First-principles data

Within DFT (PBEsol), the (001) facet of perovskite InCrO$_{3}$ (10.3-Å-thick slab) (remark: not the ground state) is found to have a calculated band gap of 0.00 eV.
Within HISS, zinc on the nickel site in Co1 Ir2 Ni1 in #139 (1 in every 8 substituted) is found to have a density of states within about 0.4 eV of the Fermi level of 0.360 states/eV per atom, a spin polarisation near the Fermi level of -33.30 % and a largest spin moment on one atom of 2.391 μB.
Within GFN1-xTB (tight binding), Al5 As4 Ga1 P2 in #5 is found to have a volume of 17.0 Å³ per atom.
Within optB88-vdW, Bi1 Ca1 O4 Sb1 in #12 is found to have a calculated band gap of 1.91 eV.
Within DFT (PBEsol), manganese on the nickel site in In1 Ni2 O4 in #141 (1 in every 8 substituted) is found to have a density of states within about 0.4 eV of the Fermi level of 0.360 states/eV per atom, a spin polarisation near the Fermi level of 48.26 %, a net spin moment of the cell of 14.99 μB and a largest spin moment on one atom of 2.666 μB.
Within MVS, the (100) facet of Ga1 Mg2 Pt1 Sr1 in #107 (6.6-Å-thick slab) (remark: doubtful) is found to have a density of states within about 0.2 eV of the Fermi level of 0.438 states/eV per atom.
Ba2Sr4Bi3O2 in I4/mmm was studied in r2SCAN meta-GGA, where its density of states within about 0.4 eV of the Fermi level equals 0.599 states/eV per atom.
Within r2SCAN meta-GGA, a neutral aluminum monovacancy (5-fold site) in Ag2 Al2 La1 in #129 (supercell size: 40 atoms) is found to have a density of states within about 0.4 eV of the Fermi level of 0.568 states/eV per atom.
Within DFT (PBEsol), a neutral antimony monovacancy (site 2 of 2) in Al4 As1 P1 Sb2 in #82 (40-atom supercell, referenced to the pure elements) is found to have a defect formation energy of 3.58 eV.
Within PET-MAD-S 1.6+D3(BJ) (machine-learned potential), HfSn2S3Se3 in R3 is found to have an elastic constant C44 of 10.26 GPa and a Poisson's ratio (Hill average) of 0.256.
Within r2SCAN meta-GGA, Cr1 Mo2 N6 Ta2 W1 in #8 is found to have a density of states within about 0.4 eV of the Fermi level of 0.390 states/eV per atom and an energy of mixing from Ta2Mo3CrN6 and Ta2W3CrN6 in the C2/m structure of 1.241 meV/atom.
The (110) facet of Ag1 Cu3 in #123 (11.4-Å-thick slab) was studied in DFT (PBEsol), where its work function equals 4.49 eV.
Within r²SCAN+D3(BJ)-ATM, bromine on the oxygen site (next to 2 Ga and 1 Ta) in wolframite-type gallium tantalate in #13 (1 in every 16 substituted) (remark: doubtful: a missing or small moment may come from starting with too little spin, or none) is found to have a substitution energy of 6.61 eV.
Nb1 Ni1 Ru2 in #123 was studied in DFT (PBEsol), where its density of states within about 0.4 eV of the Fermi level equals 0.835 states/eV per atom.
Al1 Bi4 Ga3 S8 in #2 was studied in DFT (PBEsol), where its energy of formation equals -0.55 eV per atom.
Within MS0, the (110) facet of Cd2 Po1 S1 in #122 (8.9-Å-thick slab) (remark: doubtful: it includes the strain energy of another functional's geometry) is found to have a surface energy of 0.27 J/m².